Computed values

* monoclinic Al5Cu6 (31-2) in Cm: DFT-r2SCAN γ_surf 1.31 J/m2
* BaCa7Hf12O32 in Cm: DFT-HSE06 theoretical band gap including spin-orbit coupling 5.82 eV
* half-Heusler NiMgSb (331) in F-43m, nonmagnetic calculation: DFT-r2SCAN γ_surf 1.13 J/m2
* Bi5CoFe4O15 in P1: DFT-r2SCAN mean atomic volume 13.4 Å^3/atom
* orthorhombic Ni4MgO6 in Cmcm: DFT-r2SCAN density 5.90 g/cm3, ΔE vs. competing phases 70 meV/atom, crystal binding energy relative to isolated atoms 4.81 eV per atom, DOS at EF 0.25 per eV per atom
* 1T-chromium diselenide: r2SCAN+rVV10 net magnetic moment μ 0.77 Bohr magnetons per atom
* Ba5MgIr4O18 in P1: DFT-HSE06 theoretical minimum direct band gap 2.20 eV
* triclinic bismuth triazide (100) in P-1: r2SCAN+rVV10 ionization energy (IE) calculated with a semilocal XC functional 6.76 eV, depth of the conduction band minimum below the vacuum level in semilocal DFT 4.05 eV
* orthorhombic calcium iridate (010) in Cmcm: PET-MAD MLIP molecular adsorption energy of H2 (MLIP-relaxed structures) -0.12 eV
* MgHg2CdS4 in I-42m: DFT-HSE06 theoretical electronic band gap 1.73 eV
* SrPd7Se16O40 in P-1: HSE06+D3 theoretical electronic band gap 3.02 eV
* Al2SbAs in I-42d: DD-RSH-CAM with spin-orbit coupling theoretical electronic band gap 1.77 eV
* orthorhombic RuNiSc (110) in Imma, nonmagnetic calculation: DFT-r2SCAN γ_surf 2.25 J/m2
* monoclinic PbBa15O4F24 (24-1) in Cm: DFT-r2SCAN γ_surf 0.36 J/m2
* orthorhombic V6Sr8O19 in Pmmm: DFT-r2SCAN E_form -3.00 eV per atom
* hexagonal Ta5N6 (11-23) in P6_3/mcm: DFT-r2SCAN work function 3.82 eV
* orthorhombic In3Fe5Ge2 in Cmcm: DFT-r2SCAN maximum atomic magnetic moment μ_max 2.65 Bohr magnetons, magnetization 0.00 T, Fermi-level spin polarization magnitude 0.00 %, E(lowest non-FM order) − E(FM) -13 meV per magnetic atom
* orthorhombic ZrScP in Pnma: DFT-r2SCAN mean atomic volume 18.3 Å^3/atom
* monoclinic PbS3 in P2_1/m: G0W0@r2SCAN theoretical fundamental band gap from G₀W₀ 0.83 eV
* Y2HfO5 in Cmcm, interstitial Se: r2SCAN, against HSE06's band edges donor ionization energy 3.83 eV, acceptor ionization energy 3.14 eV, ionisation energy of the defect's deepest level with respect to the closer band edge 2.65 eV
* half-Heusler BiCoHf in F-43m: DFT-r2SCAN mean atomic volume 19.4 Å^3/atom
* α-gallium germanium telluride: HSE06+D3 net magnetic moment μ 0.00 Bohr magnetons per atom
* tetragonal GeSiS4 in I-4, point defect Sn_Ge: r2SCAN, against HSE06's band edges donor ionization energy 3.43 eV, acceptor ionization energy 3.12 eV, ionisation energy of the defect's deepest level with respect to the closer band edge 0.46 eV
* hexagonal BiPt2Sb (11-20) in P-6m2: r2SCAN+rVV10 γ_surf 0.89 J/m2